DFT results

| crystal | system | method | remark | result |
|---|---|---|---|---|
| N on O's site with added F near the interface of amorphous SiO2 on amorphous InGaZnO4 | 6.5 Å into the amorphous InGaZnO4 from interface 1 | HISS | one site in one model; shallow levels aren't counted; includes a wider rearrangement of the stack; its depth differs with its charge | equilibrium trap charge state with E$_F$ at E$_v$ of a-InGaZnO$_4$ 6 e; charge state of lowest formation energy at the conduction band minimum of amorphous InGaZnO$_4$ -2 e |
| defect complex of an oxygen vacancy and an added nitrogen atom near the a-Al$_2$O$_3$/a-InGaZnO$_4$ heterointerface | within non-crystalline Al$_2$O$_3$, 2.0 Å from interface no. 2 | HSE06 | one site in one model; shallow levels aren't counted; the passivant doesn't stay bonded at the defect; includes a wider rearrangement of the stack; a more oxidized form may be more stable; a charge that is stable in HSE06 wasn't tried in r2SCAN; its depth differs with its charge | equilibrium trap charge state with E$_F$ at E$_v$ of a-InGaZnO$_4$ 5 e |